Simulation summary

| Compound | Symmetry | System | Functional | Result |
|---|---|---|---|---|
| Y5Pd2Bi | I4/mcm | - | DFT (r2SCAN) | shear modulus 21 GPa; Young's modulus 58 GPa |
| Nb2RhB2 | P4/mnc | (211) surface | DFT (r2SCAN) | surface energy 2.89 J/m2 |
| ordered Mg0.75Zn0.25S | P-43m | (211) facet | DFT (r2SCAN) | surface energy 0.89 J/m2 |
| CaGa2Li | Cmcm | - | r2SCAN+rVV10 | ratio of the second-greatest to the greatest of the three principal plasma energies 0.75; share of sunlight that a flat surface absorbs 42 %; transmittance of daylight through a film 10 nm thick 26 %; plasmonic quality −ε1/ε2 at 633 nm 0.09; reflectance at 633 nm 58 %; contrast of the reflectance between polarisations at 633 nm 18 points |
| NaIrSe2 | P-3m1 | - | r2SCAN+rVV10 | bulk modulus 69 GPa |
| ordered GeSe0.5S0.5 | P21/m | - | r2SCAN+rVV10 | density 4.76 g/cm³; energy above competing phases 30 meV/atom; cohesive energy 3.72 eV/atom |
| BiLiSnTe3 | Imm2 | - | r2SCAN+rVV10 | volume 30.2 Å³/atom |
| Y2Pt2O7 | Fd-3m | - | DFT (r2SCAN) | formation energy -2.25 eV/atom |
| SScSi | P3m1 | - | DFT (PBEsol) | volume 18.1 Å³/atom |
| Mg6NSc2 | R-3m | - | DFT (r2SCAN) | shear modulus 37 GPa; Young's modulus 91 GPa |
| HgMo3Se6 | C2/m | - | r2SCAN+rVV10 | shear modulus 23 GPa; Young's modulus 58 GPa |
| MgHBr | R-3m | - | r2SCAN+rVV10 | formation energy -0.91 eV/atom |